{"formula": "Ba3NiTa2O9", "sg": "P-3m1", "xc": "WC", "computed maximum gap around the Fermi energy [eV]": 1.477, "computed HOMO-LUMO energy gap ΔEHL [eV]": 1.477}
{"formula": "alpha-cristobalite GeO2", "sg": "P41212", "measured": "GeO2 (amorphous): optical gap 5.6 eV (absorption edge, fused glass)", "xc": "DFT (PBEsol)", "computed maximum gap around the Fermi energy [eV]": 3.376, "computed HOMO-LUMO energy gap ΔEHL [eV]": 3.376}
{"formula": "LiAlO2", "sg": "P41212", "xc": "PBE0@PBE", "computed maximum gap around the Fermi energy [eV]": 7.191, "computed HOMO-LUMO energy gap ΔEHL [eV]": 7.191}
{"formula": "beta-Si3N4", "measured": "Si3N4 (amorphous): band gap 5.0 eV (approximate value)", "xc": "PBE+D3(BJ)", "computed maximum gap around the Fermi energy [eV]": 4.306, "computed HOMO-LUMO energy gap ΔEHL [eV]": 4.306}
{"formula": "rhombohedral BiAlO3", "sg": "R3c", "case": "Hg substituting for Al, 1 in 8", "xc": "PBE0@PBE", "computed maximum gap around the Fermi energy [eV]": 2.628, "computed HOMO-LUMO energy gap ΔEHL [eV]": 1.597, "net spin magnetisation per cell [Bohr magnetons]": 1, "maximum site-projected spin moment [Bohr magnetons]": 0.121}
{"formula": "Cd6SSe5", "sg": "Cm", "xc": "HSE06@PBE", "computed maximum gap around the Fermi energy [eV]": 1.304, "computed HOMO-LUMO energy gap ΔEHL [eV]": 1.304}
{"formula": "KLaTi2O6", "sg": "P4/mmm", "xc": "hybrid DFT (HSE06)", "computed maximum gap around the Fermi energy [eV]": 3.336, "computed HOMO-LUMO energy gap ΔEHL [eV]": 3.336}
{"formula": "delafossite CuInO2", "case": "Co_In defect, site fraction 1/7", "xc": "DFT (r2SCAN)", "computed maximum gap around the Fermi energy [eV]": 0.577, "computed HOMO-LUMO energy gap ΔEHL [eV]": 0.226}
{"formula": "mullite-type Bi2Al4O9", "case": "neutral V_O defect (site 3 of 4), 30-atom host supercell", "xc": "PBE+D4", "computed maximum gap around the Fermi energy [eV]": 1.323, "computed HOMO-LUMO energy gap ΔEHL [eV]": 1.323}
{"formula": "TiSiO4", "sg": "C2", "case": "F_O defect (site 4 of 5), 12.5% F-doped", "xc": "r²SCANh", "computed maximum gap around the Fermi energy [eV]": 4.091, "computed HOMO-LUMO energy gap ΔEHL [eV]": 1.116, "net spin magnetisation per cell [Bohr magnetons]": 1, "maximum site-projected spin moment [Bohr magnetons]": 0.488}
{"formula": "Si3H", "case": "sheet", "xc": "DFT (PBEsol)", "computed maximum gap around the Fermi energy [eV]": 0.754, "computed HOMO-LUMO energy gap ΔEHL [eV]": 0.754}
{"formula": "CdZn3SO3", "sg": "Pm", "case": "biaxially strained by +1.5% in the ordered crystal's own (001) plane", "xc": "HSE06+D4", "computed maximum gap around the Fermi energy [eV]": 1.604, "computed HOMO-LUMO energy gap ΔEHL [eV]": 1.604}
{"formula": "InAl2P3", "sg": "P3m1", "case": "Pb_In defect, -2.4% biaxial strain in the (0001) plane (cubic {111}), 1 in 4 substituted", "xc": "DFT (PBE)", "computed maximum gap around the Fermi energy [eV]": 0.428, "computed HOMO-LUMO energy gap ΔEHL [eV]": 0.000}
{"formula": "Hf2ZrTiO8", "sg": "I-42m", "case": "neutral Zr_Hf defect, 24-atom host supercell", "xc": "PW91", "computed maximum gap around the Fermi energy [eV]": 3.348, "computed HOMO-LUMO energy gap ΔEHL [eV]": 3.348}
{"formula": "rhombohedral BaTiO3", "measured": "BaTiO3 (tetragonal, P4mm): band gap 3.3 eV", "xc": "r²SCAN+rVV10", "computed maximum gap around the Fermi energy [eV]": 2.851, "computed HOMO-LUMO energy gap ΔEHL [eV]": 2.851}
{"formula": "B6P", "sg": "R-3m", "case": "neutral O_i defect, 28-atom host supercell", "measured": "undoped B6P (R-3m): band gap 3.3 eV (300 K, indirect)", "xc": "DFT (PBEsol)", "computed maximum gap around the Fermi energy [eV]": 2.195, "computed HOMO-LUMO energy gap ΔEHL [eV]": 2.195}
{"formula": "Ca4PBiO", "sg": "I4mm", "case": "neutral V_O defect, 35-atom host supercell", "xc": "DFT (PBE)", "computed maximum gap around the Fermi energy [eV]": 0.537, "computed HOMO-LUMO energy gap ΔEHL [eV]": 0.397}
{"formula": "ordered Hf0.25Ti0.75O2", "sg": "P2", "case": "F_O defect (site 3 of 4), 6.25% F-doped", "xc": "DFT (PBEsol)", "computed maximum gap around the Fermi energy [eV]": 2.836, "computed HOMO-LUMO energy gap ΔEHL [eV]": 0.000}
{"formula": "ordered WS0.25Se1.75", "sg": "P3m1", "xc": "revTPSS", "computed maximum gap around the Fermi energy [eV]": 0.734, "computed HOMO-LUMO energy gap ΔEHL [eV]": 0.734}
{"formula": "B2 KBr", "measured": "KBr (Fm-3m): band gap 7.4 eV", "xc": "HSE06@PBE", "computed maximum gap around the Fermi energy [eV]": 5.129, "computed HOMO-LUMO energy gap ΔEHL [eV]": 5.129}
{"formula": "GeSi3O8", "sg": "Immm", "xc": "optB86b-vdW", "computed maximum gap around the Fermi energy [eV]": 3.967, "computed HOMO-LUMO energy gap ΔEHL [eV]": 3.967}
{"formula": "gamma-Ge3N4", "sg": "Fd-3m", "case": "neutral Ge vacancy (4-fold site), 28-atom cell", "xc": "DFT (PBEsol)", "computed maximum gap around the Fermi energy [eV]": 1.478, "computed HOMO-LUMO energy gap ΔEHL [eV]": 0.235}
{"formula": "bixbyite Ga2O3", "case": "H_O defect, site fraction 1/24", "measured": "undoped Ga2O3 (β, C2/m): band gap 4.6 eV", "xc": "DFT (r2SCAN)", "computed maximum gap around the Fermi energy [eV]": 3.288, "computed HOMO-LUMO energy gap ΔEHL [eV]": 0.000}
{"formula": "ordered SnS1.5Se0.5", "sg": "Ima2", "case": "Bi_Sn defect (next to 4 S and 2 Se), site fraction 1/8", "xc": "RPBE", "computed maximum gap around the Fermi energy [eV]": 0.362, "computed HOMO-LUMO energy gap ΔEHL [eV]": 0.000}